Zr6GaSi (space group Pm-3), on the lattice of Nb6GaSi; HISS; density of states within about 0.2 eV of the Fermi level 0.907 states/eV per atom
W$_{2}$MoPt (space group Pmmm, No. 47); DFT (PBEsol); density of states within about 0.2 eV of the Fermi level 0.842 states/eV per atom; mean Fermi velocity 4.113 10⁵ m/s; Drude plasma energy (mean over directions) 6.074 eV; resistivity times mean free path, ρλ (mean over directions) 7.691 10⁻¹⁶ Ω m²
Sn$_{2}$Si$_{3}$ (space group Imm2, No. 44), under an applied pressure of 3 GPa; DFT (PBEsol); density of states within about 0.2 eV of the Fermi level 0.082 states/eV per atom
IrAgCu$_{2}$Al$_{4}$ (space group P3m1, No. 156); HSE06 hybrid DFT; density of states within about 0.2 eV of the Fermi level 0.187 states/eV per atom
PdCu (space group R-3m); r2SCAN+D3(BJ)-ATM; density of states within about 0.2 eV of the Fermi level 0.438 states/eV per atom; mean Fermi velocity 6.568 10⁵ m/s; Drude plasma energy (mean over directions) 6.765 eV; Drude plasma energy (in the basal plane) 7.053 eV; Drude plasma energy (along c) 6.148 eV; resistivity times mean free path, ρλ (mean over directions) 8.304 10⁻¹⁶ Ω m²
BaSrZn$_{2}$Sn$_{2}$ (space group P$\bar{3}$m1, No. 164); HSE06 hybrid DFT; density of states within about 0.2 eV of the Fermi level 0.149 states/eV per atom; shear modulus (Hill average) 31.11 GPa; Young's modulus (Hill average) 73.75 GPa; elastic constant C11 101.4 GPa; elastic constant C12 19.05 GPa; elastic constant C13 20.12 GPa
Li2PdSb (space group F-43m); DFT (PBEsol); density of states within about 0.2 eV of the Fermi level 0.308 states/eV per atom; mean Fermi velocity 8.177 10⁵ m/s; shear modulus (Hill average) 31.41 GPa; Young's modulus (Hill average) 82.82 GPa; elastic constant C11 91.70 GPa; elastic constant C12 68.12 GPa
Cu$_{5}$As (space group Cmmm, No. 65); DFT-LDA; density of states within about 0.2 eV of the Fermi level 0.310 states/eV per atom
ScPtAg (space group I4mm, No. 107); HISS; density of states within about 0.2 eV of the Fermi level 0.421 states/eV per atom; mean Fermi velocity 5.754 10⁵ m/s
1T-TiTe$_{2}$ (space group P$\bar{3}$m1, No. 164), in the TaTe$_{2}$ lattice; vdW-DF2; density of states within about 0.2 eV of the Fermi level 0.525 states/eV per atom; mean Fermi velocity 2.940 10⁵ m/s
Ta$_{2}$ZrV$_{2}$N$_{5}$ (space group P3m1, No. 156), in the Ta$_{2}$NbV$_{2}$N$_{5}$ lattice; DFT (PBEsol); density of states within about 0.2 eV of the Fermi level 0.237 states/eV per atom
ScAlSi (space group I41md); r2SCAN meta-GGA; density of states within about 0.2 eV of the Fermi level 0.176 states/eV per atom; Drude plasma energy (mean over directions) 1.910 eV; Drude plasma energy (in the basal plane) 1.913 eV; Drude plasma energy (along c) 1.903 eV; resistivity times mean free path, ρλ (mean over directions) 64.63 10⁻¹⁶ Ω m²; resistivity times mean free path, ρλ (in the basal plane) 66.61 10⁻¹⁶ Ω m²
NbTi3C2Si2 (space group Pmm2); HSE06 hybrid DFT; density of states within about 0.2 eV of the Fermi level 0.376 states/eV per atom
VCo2Zn (space group Fm-3m); vdW-DF-cx; density of states within about 0.2 eV of the Fermi level 0.856 states/eV per atom; mean Fermi velocity 1.594 10⁵ m/s; spin polarisation near the Fermi level 57.86 %; largest spin moment on one atom 0.504 μB
ZrMo$_{2}$AlN$_{4}$ (space group P3m1, No. 156); HSE06 hybrid DFT; density of states within about 0.2 eV of the Fermi level 0.298 states/eV per atom
Nb5In (space group P4/mmm), +3.6% biaxial strain in the (001) plane; DFT-LDA; density of states within about 0.2 eV of the Fermi level 0.798 states/eV per atom
fluorite-type PtIn$_{2}$, applied [110]–[001] shear of +1.5%; r2SCAN+SOC; density of states within about 0.2 eV of the Fermi level 0.369 states/eV per atom; mean Fermi velocity 11.34 10⁵ m/s; energy relative to the unstrained cell 0.575 meV/atom; shear stress 0.508 GPa
CaMgSb (space group I4/mmm, No. 139); HSE06 hybrid DFT; density of states within about 0.2 eV of the Fermi level 0.178 states/eV per atom
SrLaPd$_{2}$As$_{2}$ (space group P$\bar{3}$m1, No. 164); DFT-LDA; density of states within about 0.2 eV of the Fermi level 0.276 states/eV per atom
CoB (space group Pnma, No. 62), +3% equibiaxial strain in (010); TM; density of states within about 0.2 eV of the Fermi level 0.367 states/eV per atom; energy relative to the unstrained cell 20.56 meV/atom; mean in-plane stress, positive in tension 13.82 GPa
Ta$_{5}$Ni$_{2}$ (space group I4/mmm, No. 139); DFT-LDA; density of states within about 0.2 eV of the Fermi level 0.927 states/eV per atom
A15 Mo3Sn (space group Pm-3n), -3% biaxial strain in the (001) plane, other dimensions held; TM; density of states within about 0.2 eV of the Fermi level 0.560 states/eV per atom
La2TiNbGe2 (space group P-4m2), -1% biaxial strain in the (001) plane; DFT (PBEsol); density of states within about 0.2 eV of the Fermi level 1.026 states/eV per atom; energy relative to the unstrained cell 1.545 meV/atom; mean in-plane stress, positive in tension -1.339 GPa
La$_{2}$Ru$_{4}$ZnSi$_{3}$ (space group P$\bar{4}$m2, No. 115); r2SCAN+SOC; density of states within about 0.2 eV of the Fermi level 0.422 states/eV per atom